{"formula": "Ni3C", "sg": "R-3c", "xc": "LDA", "density of states within about 0.2 eV of the Fermi energy [states/eV per atom]": 0.648}
{"formula": "Ni2In-type GaPtMn", "xc": "r²SCAN+SOC", "density of states within about 0.2 eV of the Fermi energy [states/eV per atom]": 0.331, "highest spin magnetic moment among all atomic sites [μ_B]": 4.002, "maximum on-site orbital magnetic moment (absolute value) [μ_B]": 0.028}
{"formula": "Al2HfN", "sg": "Immm", "xc": "r²SCAN+D3(BJ)", "density of states within about 0.2 eV of the Fermi energy [states/eV per atom]": 0.223, "average Fermi velocity [10⁵ m/s]": 6.621}
{"formula": "SnGe2", "sg": "P-3m1", "case": "+1% biaxial strain in the (0001) plane, other dimensions held", "xc": "HSE06", "density of states within about 0.2 eV of the Fermi energy [states/eV per atom]": 0.037, "elastic strain energy [meV/atom]": 2.396, "direction-averaged in-plane stress σip (positive for tension) [GPa]": 1.394}
{"formula": "Y3Cu2Ag", "sg": "P4/mmm", "xc": "WC", "density of states within about 0.2 eV of the Fermi energy [states/eV per atom]": 0.580}
{"formula": "Hf4SiP", "sg": "I422", "xc": "HSE06", "density of states within about 0.2 eV of the Fermi energy [states/eV per atom]": 0.307}
{"formula": "C11b AlCr2", "sg": "I4/mmm", "case": "(110)-plane biaxial strain: -0.8%", "xc": "HISS", "density of states within about 0.2 eV of the Fermi energy [states/eV per atom]": 0.384, "average Fermi velocity [10⁵ m/s]": 5.597, "elastic strain energy [meV/atom]": 2.215, "direction-averaged in-plane stress σip (positive for tension) [GPa]": -3.733}
{"formula": "Al2Ir3Zr2", "sg": "R-3m", "case": "using the Zr2Ir3In2 cell parameters", "xc": "PBEsol", "density of states within about 0.2 eV of the Fermi energy [states/eV per atom]": 0.345}